{"formula": "cubic AuHg3", "sg": "Pm-3n", "xc": "GGA-PBEsol", "heat of formation [eV per atom]": 0.07}
{"formula": "orthorhombic Al4AsP3", "sg": "Amm2", "xc": "AM05", "heat of formation [eV per atom]": -0.50}